DFT results

Compound & System & Theory & Remark & Result \\
\hline
amorphous SiO2 surface with an OH density of 4.1 nm⁻² & reaction O-H* + MoO2Cl2 → O-MoO2Cl* + HCl at a full inhibitor layer of phenol (bound by phenol + OH* → C6H5O* + H2O; 4.1 per nm²), less one molecule per cell,, 1.45 nm² cell & optB88-vdW//r²SCAN+rVV10 & not checked against measurements; one patch of a glass that a learned potential made; the slab has a lower form & transition-state energy (relative to the separated reactants) 0.87 eV; activation barrier (from the adsorbed state) 1.53 eV; reaction energy (from the separated reactants to the adsorbed products) 0.70 eV; reaction energy (from the separated reactants to the separated products) 0.28 eV \\
pristine TiN(100) & reaction RuO4 → RuO3* + O* at a full inhibitor layer of 1-hexyne (bound by BuCCH → C6H9* + ½ H2; 5.6 per nm²), less one molecule per cell,, 1.78 nm² cell, gas at 10 Pa & transition-state theory on optB88-vdW//r²SCAN+rVV10 & not checked against measurements; a surface atom is drawn up, over an unknown barrier; from a constrained structure, not a true saddle; its electronic state is in doubt; other bonds change too; the adsorbed precursor is ionized, so this holds only at about one per cell; the inhibitors move aside, over an unknown barrier; the top may be a constrained point on the way into the layer; the top of the way in, as none of the reaction's own was located; with estimated vibrations & log10 of the net rate per site in s⁻¹, ignoring competing reactions (150 °C) 4.3; log10 of the net rate per site in s⁻¹, ignoring competing reactions (250 °C) 4.2; log10 of the net rate per site in s⁻¹, ignoring competing reactions (350 °C) 4.2 \\
amorphous HfO2 with 6.7 OH per nm² & H2O adsorbed on a full inhibitor layer of acetic acid (bound by AcOH + OH* → C2H3O2* + H2O; 6.7 per nm²), 1.19 nm² cell & transition-state theory on r²SCAN+rVV10 & this method missed its lab check on layers' densities and losses; one patch of a glass that a learned potential made & Arrhenius activation energy of molecular desorption (250 °C) 0.52 eV; log10 of the prefactor of molecular desorption in s⁻¹ (250 °C) 15.9; log10 of the rate constant of molecular desorption in s⁻¹ (150 °C) 9.7; log10 of the rate constant of molecular desorption in s⁻¹ (250 °C) 10.9; log10 of the rate constant of molecular desorption in s⁻¹ (350 °C) 11.7; log10 of the rate constant of molecular desorption in s⁻¹ (450 °C) 12.2 \\
bare Ru(0001) surface & tetrakis(dimethylamido)hafnium adsorbed on a full inhibitor layer of benzenethiol (bound by PhSH → C6H5S* + ½ H2; 1.9 per nm²), 1.57 nm² cell, gas at 10 Pa & transition-state theory on rev-vdW-DF2//r²SCAN+rVV10 & not checked against measurements; with estimated vibrations & log10 of the equilibrium fractional coverage by the intact molecule, ignoring reactions (250 °C) -9.1 \\
bare W(110) surface & reaction [C3H2N2]H* + Hf(NMe2)4 → [C3H2N2]Hf(NMe2)3* + HNMe2 (Hf(NMe2)4 = tetrakis(dimethylamido)hafnium) at a full inhibitor layer of imidazole (bound by imidazole → C3H3N2* + ½ H2; 6.1 per nm²), less one molecule per cell,, 1.48 nm² cell, gas at 10 Pa & transition-state theory on rev-vdW-DF2//r²SCAN+rVV10 & not checked against measurements; with estimated vibrations & Arrhenius activation energy of the reaction from the adsorbed state (250 °C) 1.29 eV; log10 of the rate constant of the reaction from the adsorbed state in s⁻¹ (250 °C) -3.9; log10 of the reverse rate constant in s⁻¹ (250 °C) 9.3; log10 of the reaction probability per collision (250 °C) -14.3 \\
bare Pt(111) surface & reaction C6H17N2Si* → CH2* + C5H15N2Si* at a full inhibitor layer of bis(dimethylamino)dimethylsilane (bound by SiMe2(NMe2)2 → SiC6H17N2* + ½ H2; 1.2 per nm²), 1.67 nm² cell & RPBE//r²SCAN+rVV10 & r2SCAN+rVV10 missed its lab check on layers' densities and losses & activation barrier 1.29 eV \\
bare cubic-phase TaN(100) with a distortion & reaction MoO2(acac)2 → C10H13MoO6* + H* (by C-H scission, with the H going to the surface's N; MoO2(acac)2 = bis(acetylacetonato)dioxomolybdenum), 1.54 nm² cell & RPBE//r²SCAN+rVV10 & r2SCAN+rVV10 missed its lab check on barriers; a structure isn't fully relaxed; crowded by its periodic images; its electronic state is in doubt; other bonds change too; the adsorbed molecule has a nearly broken bond; the ideal slab's distortion is peculiar to this cell & activation barrier (from the adsorbed state) 1.23 eV \\
bare Cu(111) surface & reaction SiMe2Cl2 → C2H5Cl2Si* + H* (by C-H scission; SiMe2Cl2 = dichlorodimethylsilane), 0.88 nm² cell & RPBE//r²SCAN+rVV10 & r2SCAN+rVV10 missed its lab check on barriers & activation barrier (from the adsorbed state) 1.91 eV; transition-state energy (relative to the separated reactants) 2.33 eV \\
Co native oxide surface model: wurtzite CoO(0001), 5.7 OH/nm², all bridging & reaction [C4H9S]* + MoCl5 → Cl* + [C4H9S]MoCl4 at a full inhibitor layer of butanethiol (bound by BuSH + OH* → C4H9S* + H2O; 5.7 per nm²), 1.40 nm² cell, gas at 10 Pa & transition-state theory on r²SCAN+rVV10 & not checked against measurements; from a constrained structure, not a true saddle; its electronic state is in doubt; the top may be a constrained point on the way into the layer; with estimated vibrations & log10 of the rate constant of the reaction from the adsorbed state in s⁻¹ (400 °C) -4.6; log10 of the reaction probability per collision (400 °C) -16.6 \\
amorphous RuO2 film on Ru(0001) bearing 3.8 OH/nm² (model of the native oxide on Ru) & H2 adsorbed on a full inhibitor layer of bis(dimethylamino)dimethylsilane (bound by SiMe2(NMe2)2 + H* → SiC4H12N* + C2H7N; 1.9 per nm²), 1.57 nm² cell & optB88-vdW//r²SCAN+rVV10 & r2SCAN+rVV10 missed its lab check on layers' densities and losses; its electronic state is in doubt; one patch of a glass that a learned potential made; the reference surface relaxed to a lower form & molecular adsorption energy (negative if bound) -0.09 eV \\
amorphous MoO3 with 4.1 OH per nm² (a model of molybdenum's native oxide) & reaction Ru(tmm)(CO)3 → Ru(tmm)(CO)2* + CO (Ru(tmm)(CO)3 = tricarbonyl(trimethylenemethane)ruthenium) at a full inhibitor layer of acetic acid (bound by AcOH + OH* → C2H3O2* + H2O; 4.1 per nm²), less one molecule per cell,, 1.46 nm² cell & rev-vdW-DF2//r²SCAN+rVV10 & not checked against measurements; a structure isn't fully relaxed; from a constrained structure, not a true saddle; one patch of a glass that a learned potential made; the reference layer relaxed to a lower form & shift of the transition-state energy by the inhibitor (inhibited less uninhibited surface, each at its best site) 0.41 eV \\
adsorbate-free amorphous Al2O3 & reaction [C6H5N]H* + Ru(EtCp)2 → [C6H5N]Ru(EtCp)* + EtCpH (Ru(EtCp)2 = bis(ethylcyclopentadienyl)ruthenium) at a full inhibitor layer of aniline (bound by aniline → C6H6N* + H*; 2.7 per nm²), 1.11 nm² cell & HSE06-D3(BJ)//r²SCAN+rVV10 & not checked against measurements; one patch of a glass that a learned potential made & reaction energy (from the separated reactants to the adsorbed products) 1.42 eV \\
bare Mo(110) surface & reaction Ta(NtBu)(NMe2)3 → C10H26N4Ta* + H* (by C-H scission; Ta(NtBu)(NMe2)3 = (tert-butylimido)tris(dimethylamido)tantalum) at a full inhibitor layer of aniline (bound by aniline → C6H6N* + ½ H2; 2.6 per nm²), 1.54 nm² cell, gas at 10 Pa & transition-state theory on optB88-vdW//r²SCAN+rVV10 & not checked against measurements; an unconfirmed saddle; other bonds change too; with estimated vibrations & log10 of the net rate per site in s⁻¹, ignoring competing reactions (150 °C) -13.9; log10 of the net rate per site in s⁻¹, ignoring competing reactions (250 °C) -12.4; log10 of the net rate per site in s⁻¹, ignoring competing reactions (350 °C) -11.4 \\
amorphous Si3N4, surface groups: 4.3 NH2/nm² + 4.3 NH/nm² & reaction Ru(tmm)(CO)3 → Ru(tmm)(CO)2* + CO (Ru(tmm)(CO)3 = tricarbonyl(trimethylenemethane)ruthenium) at a full inhibitor layer of 1,2-ethanedithiol (bound by ethanedithiol + NH2* → C2H5S2* + NH3; 3.4 per nm²), 1.16 nm² cell & r²SCAN+rVV10 & not checked against measurements; its edge-sharing tetrahedra may be unusually reactive; one patch of a glass that a learned potential made; the reference layer relaxed to a lower form; the slab has a lower form & transition-state energy (relative to the separated reactants) 1.89 eV; shift of the transition-state energy by the inhibitor (inhibited less uninhibited surface, each at its best site) 0.97 eV; reaction energy (from the separated reactants to the adsorbed products) 1.82 eV; reaction energy (from the separated reactants to the separated products) 1.77 eV \\
AlN(0001), with NH2 on three in four of the top Al atoms and NH3 on the rest, carrying the product of N-H* + Ru(acac)2(CO)2 → N-Ru(acac)(CO)2* + Hacac & H2 adsorbed, 1.00 nm² cell, gas at 10 Pa & transition-state theory on optB88-vdW//r²SCAN+rVV10 & not checked against measurements; the polar slab has an unscreened field; the precursor's own reaction is doubtful & log10 of the equilibrium fractional coverage by the intact molecule, ignoring reactions (250 °C) -7.7 \\